Calculated properties

| compound | space group | theory | result |
|---|---|---|---|
| Ca3Ag9Ga2 | Immm | r2SCAN | avg. Bader charge (Ca) 1.44 e; avg. Bader charge (Ag) -0.47 e; avg. Bader charge (Ga) -0.02 e |
| Tl2HgSn3Cl8 | R3m | r2SCAN+rVV10 | avg. Bader charge (Tl) 0.74 e; avg. Bader charge (Hg) 0.02 e; avg. Bader charge (Sn) 1.32 e; avg. Bader charge (Cl) -0.68 e |
| Ho11In6Ge4 | I4/mmm | r2SCAN | avg. Bader charge (Ho) 1.44 e; avg. Bader charge (In) -1.27 e; avg. Bader charge (Ge) -2.05 e |
| Co2NiZn | P4mm | r2SCAN | avg. Bader charge (Co) 0.03 e; avg. Bader charge (Ni) -0.19 e; avg. Bader charge (Zn) 0.13 e |
| C28H28Br2Cd2N4O10 | P-1 | r2SCAN+rVV10 | avg. Bader charge (N) -1.32 e; avg. Bader charge (H) 0.15 e; avg. Bader charge (Cd) 1.38 e; avg. Bader charge (C) 0.39 e; avg. Bader charge (O) -1.26 e; avg. Bader charge (Br) -0.11 e |
| Nb6PdAu | Cmmm | r2SCAN | avg. Bader charge (Nb) 0.48 e; avg. Bader charge (Pd) -1.30 e; avg. Bader charge (Au) -1.58 e |
| Hf5RuZn4 | P4/mmm | r2SCAN | avg. Bader charge (Hf) 1.20 e; avg. Bader charge (Ru) -1.75 e; avg. Bader charge (Zn) -1.07 e |
| YPd4Pt | C2/m | r2SCAN | avg. Bader charge (Y) 1.75 e; avg. Bader charge (Pd) -0.30 e; avg. Bader charge (Pt) -0.56 e |
| RbAuS | Cmcm | r2SCAN+rVV10 | avg. Bader charge (Rb) 0.82 e; avg. Bader charge (Au) -0.06 e; avg. Bader charge (S) -0.76 e |
| C10H16Ga2 | P21/c | r2SCAN+rVV10 | avg. Bader charge (Ga) 1.30 e; avg. Bader charge (C) -0.29 e; avg. Bader charge (H) 0.02 e |
| SrMg2MnSe4 | Cmcm | r2SCAN | avg. Bader charge (Sr) 1.52 e; avg. Bader charge (Mg) 1.69 e; avg. Bader charge (Mn) 1.04 e; avg. Bader charge (Se) -1.49 e |
| HfTi2P | Cmcm | r2SCAN | avg. Bader charge (Hf) 0.72 e; avg. Bader charge (Ti) 0.72 e; avg. Bader charge (P) -2.15 e |
| Cu2(HF)2(HF2)F2 | C2/c | r2SCAN+U | avg. Bader charge (Cu) 1.16 e; avg. Bader charge (H) 0.75 e; avg. Bader charge (F) -0.76 e |
| Ti2Au2In | P4/mbm | r2SCAN | avg. Bader charge (Ti) 1.45 e; avg. Bader charge (Au) -1.46 e; avg. Bader charge (In) 0.02 e |
| C11H13NO2 | C2 | r2SCAN+rVV10 | avg. Bader charge (C) 0.19 e; avg. Bader charge (H) 0.13 e; avg. Bader charge (O) -1.19 e; avg. Bader charge (N) -1.34 e |
| ordered Y2Te0.5Se2.5 | C2/m | r2SCAN+rVV10 | avg. Bader charge (Y) 1.95 e; avg. Bader charge (Te) -1.31 e; avg. Bader charge (Se) -1.29 e |